DFT results

We ran PBEsol on Ti at the Σ17 (530)[001] symmetric tilt grain boundary in bcc Mo (one solute atom per 0.87 nm²) (remark: the same calculation in r2SCAN missed its lab check) and found that its lowest segregation energy, referenced to a substitutional site in bulk Mo (negative values favour segregation) is 0.11 eV.